Within r2SCAN, Ge5Si2C (P3m1) ([11-20] axis strained by +1.5%, remaining dimensions unchanged) is found to have a min. optical phonon freq. at Γ (imag. as negative) of 63.02 cm⁻¹.
Lu2AsBi (R-3m) (biaxially strained by +1.2% in the (0001) plane) was studied in r2SCAN, where its min. optical phonon freq. at Γ (imag. as negative) equals 82.66 cm⁻¹.